Calculations on dissolved La in tantalum disilicide (TaSi$_2$) (P6$_2$22) (rich limits set by the pure elements or spontaneous vacancies, ignoring other compounds) with PBEsol on r²SCAN geometries (remark: the same calculation in r2SCAN missed its lab check) yield a Ta-rich equilibrium activation enthalpy of diffusion via V_Si, with its most stable site as the zero of energy of 1.70 eV and an activation energy for Si-vacancy-mediated diffusion at equilibrium under Si-rich conditions, referenced to the most stable site of 5.20 eV.
With r²SCAN, we obtain for dissolved In in TiSi (Pnma) (rich limits set by the pure elements or spontaneous vacancies, ignoring other compounds) (remark: this method missed its lab check) a Ti-rich equilibrium activation enthalpy of diffusion via V_Si, with its most stable site as the zero of energy of 4.27 eV and an activation energy for Si-vacancy-mediated diffusion at equilibrium under Si-rich conditions, referenced to the most stable site of 5.88 eV.